DFT results

| formula | system | method | remark | integrated IR absorption intensity per cell, polarised along the surface normal [km/mol] |
|---|---|---|---|---|
| α-cristobalite SiO2(101) with 4.9 NH2 per nm² | band of the symmetric N-H stretch of weakly hydrogen-bonded NH2 bonded to Hf and Si (one mode per cell) at the reacting site after the step N-H* + HfCl4 → N-HfCl3* + HCl, 1.6 nm² cell | PBEsol | not checked against measurements; one of several forms of this termination; the product may have lower forms | 0.6 |